{"compound": "acetone adsorbed on bare Ir(111)", "system": "not dissociated, surface concentration 0.98E14 cm-2", "method": "rev-vdW-DF2", "remark": "the same calculation in r2SCAN+rVV10 missed its lab check", "E_ads (negative for stable adsorption) [eV]": -0.73}
{"compound": "CH3Cl adsorbed on the Si/Ti-terminated Ti5Si3(0001) surface", "method": "r2SCAN+rVV10//rev-vdW-DF2", "remark": "the same calculation in rev-vdW-DF2 missed its lab check; run without spin, with rev-vdW-DF2's change with spin added; the program warned about an electronic state; some starts fell apart, so it may be short-lived", "adsorption energy (negative values indicate binding) [eV]": -0.82, "formation energy (gas-phase references: CH4, HCl, H2) [eV]": 0.12}
{"compound": "atomic F adsorbed on Si(111), with one OH on each top Si atom", "system": "coverage 0.87 per nm²", "method": "RPBE-D3//r2SCAN+rVV10", "remark": "not checked against measurements; an idealized termination; a bond of the surface opens", "E_ads (negative for stable adsorption) [eV]": -3.52, "E_ad referenced to 0.5 F2 [eV]": -2.54}
{"compound": "SF6 adsorbed on 4H-SiC(0001) with monolayer OH termination of the top Si atoms", "system": "not dissociated, surface concentration 1.02E14 cm-2", "method": "RPBE-D3//r2SCAN+rVV10", "remark": "not checked against measurements; an idealized termination", "E_ads (negative for stable adsorption) [eV]": -0.19}
{"compound": "PhSH adsorbed on amorphous SiO2 with 4.1 Si-CH3 per nm²", "system": "not dissociated, surface concentration 0.69E14 cm-2", "method": "r2SCAN+rVV10", "remark": "not checked against measurements; one small patch, and a learned potential made the glass", "E_ads (negative for stable adsorption) [eV]": -0.76}
{"compound": "CH3N(CH3)CCH adsorbed on the Al/Ni-terminated NiAl(110) surface", "method": "rev-vdW-DF2", "remark": "this method missed its lab check", "adsorption energy (negative values indicate binding) [eV]": -2.44, "formation energy (gas-phase references: CH4, NH3, H2) [eV]": 4.32}
{"compound": "AlCl3 adsorbed on hydroxylated m-ZrO2(-111), 4.5 bridging OH nm⁻²", "system": "not dissociated, surface concentration 0.75E14 cm-2", "method": "ωB97M-V//r2SCAN+rVV10", "remark": "not checked against measurements; counts from the monomer, though the vapour can be largely dimers; a bond of the surface opens", "E_ads (negative for stable adsorption) [eV]": -3.81}
{"compound": "SiMe3Cl adsorbed on fluorinated α-Al2O3(0001), with 15.3 bridging F per nm²", "system": "coverage 0.73 per nm², intact", "method": "HSE06-D3//r2SCAN+rVV10", "remark": "not checked against measurements", "E_ads (negative for stable adsorption) [eV]": -0.43}
{"compound": "EtOH adsorbed on bare monoclinic HfO2(001)", "system": "coverage 0.95 per nm², intact", "method": "RPA@PBEsol//r2SCAN+rVV10", "remark": "not checked against measurements; the surface is metastable, as it has a lower form; at best metastable, as a reacted form is lower in r2SCAN+rVV10", "E_ads (negative for stable adsorption) [eV]": -1.70}
{"compound": "EtI adsorbed on Mo(110), with half a layer of O in threefold hollows (2×1)", "system": "not dissociated, surface concentration 0.89E14 cm-2", "method": "r2SCAN+rVV10", "remark": "not checked against measurements", "E_ads (negative for stable adsorption) [eV]": -0.99}
{"compound": "atomic Cl adsorbed on bare TaC(100)", "system": "coverage 0.78 per nm²", "method": "RPBE", "remark": "the same calculation in r2SCAN+rVV10 missed its lab check", "E_ads (negative for stable adsorption) [eV]": -3.51, "E_ad referenced to 0.5 Cl2 [eV]": -2.21}
{"compound": "pyridine adsorbed on bare Ru(0001)", "system": "coverage 0.99 per nm², intact", "method": "rev-vdW-DF2", "remark": "the same calculation in r2SCAN+rVV10 missed its lab check", "E_ads (negative for stable adsorption) [eV]": -2.45}
{"compound": "HfCl4 adsorbed on Cu(100), with half a layer of Cl in fourfold hollows (c(2×2))", "system": "coverage 0.99 per nm², intact", "method": "rev-vdW-DF2", "remark": "not checked against measurements", "E_ads (negative for stable adsorption) [eV]": -0.38}
{"compound": "TiCl4 on the bare, symmetric-dimer (2×1)-reconstructed diamond(100) surface", "system": "not dissociated, surface concentration 0.99E14 cm-2", "method": "RPA@PBEsol//r2SCAN+rVV10", "remark": "not checked against measurements; partly dissociated, with a bond stretched by over 18%", "E_ads (negative for stable adsorption) [eV]": -1.52}
{"compound": "SiMe3Cl adsorbed on Ge(100)-(2×1), with one OH and one H on each dimer, and every OH on the same side of the row", "system": "not dissociated, surface concentration 0.78E14 cm-2", "method": "RPBE-D3//r2SCAN+rVV10", "remark": "not checked against measurements; at best metastable, as a reacted form is lower in r2SCAN+rVV10", "E_ads (negative for stable adsorption) [eV]": -0.45}
{"compound": "CH3NCCH2 adsorbed on Si-terminated IrSi(011) (axes b < a < c)", "method": "rev-vdW-DF2", "remark": "this method missed its lab check", "adsorption energy (negative values indicate binding) [eV]": -2.64, "formation energy (gas-phase references: CH4, NH3, H2) [eV]": 2.46}
{"compound": "XeF2/r-SnO2(110) (clean)", "system": "not dissociated, surface concentration 0.78E14 cm-2", "method": "r2SCAN+rVV10", "remark": "not checked against measurements; depends on the slab's thickness; at best metastable, as a reacted form is lower in r2SCAN+rVV10", "E_ads (negative for stable adsorption) [eV]": -1.27}
{"compound": "WCl6 adsorbate on a clean TiN(100) substrate", "system": "not dissociated, surface concentration 0.86E14 cm-2", "method": "vdW-DF2", "remark": "the same calculation in r2SCAN+rVV10 missed its lab check; at best metastable, as a reacted form is lower in r2SCAN+rVV10", "E_ads (negative for stable adsorption) [eV]": -3.66}
{"compound": "HCl adsorbed on the Si-terminated C54-TiSi2(111) surface precovered with 8.8 Si atoms/nm²", "system": "periodic surface cell of 1.36 square nanometres", "method": "r2SCAN+rVV10//rev-vdW-DF2", "remark": "the same calculation in rev-vdW-DF2 missed its lab check on clean surfaces", "adsorption energy (negative values indicate binding) [eV]": -0.24, "adsorption energy relative to that on the clean surface (positive = destabilized) [eV]": -0.02}
{"compound": "H2O adsorbed on GaN(0001), with H on three in four of the top Ga atoms", "system": "not dissociated, surface concentration 0.95E14 cm-2", "method": "HSE06-D3//r2SCAN+rVV10", "remark": "not checked against measurements; the slab has an unscreened polarization field", "E_ads (negative for stable adsorption) [eV]": -1.34}
{"compound": "SiH4 adsorbed on bare RuO2(110)", "system": "coverage 0.85 per nm², intact", "method": "rev-vdW-DF2", "remark": "the same calculation in r2SCAN+rVV10 missed its lab check; at best metastable, as a reacted form is lower in r2SCAN+rVV10", "E_ads (negative for stable adsorption) [eV]": -0.94}
{"compound": "PH3 on a β-Si3N4(0001) substrate with NH2 and NH areal densities of 6.0 and 6.0 nm⁻², respectively", "system": "not dissociated, surface concentration 0.67E14 cm-2", "method": "RPBE-D3//r2SCAN+rVV10", "remark": "not checked against measurements", "E_ads (negative for stable adsorption) [eV]": -0.24}
{"compound": "(3-dimethylaminopropyl)dimethylindium adsorbed on bare wurtzite ZnO(10-10)", "system": "not dissociated, surface concentration 0.75E14 cm-2", "method": "RPBE-D3//r2SCAN+rVV10", "remark": "not checked against measurements; partly dissociated, with a bond stretched by over 18%", "E_ads (negative for stable adsorption) [eV]": -2.38}
{"compound": "SiH4 adsorbed on fluorinated anatase TiO2(101), with 5.2 terminal F and 5.2 bridging F per nm²", "system": "coverage 0.86 per nm², intact", "method": "RPA+rSE@PBEsol//r2SCAN+rVV10", "remark": "not checked against measurements", "E_ads (negative for stable adsorption) [eV]": -0.20}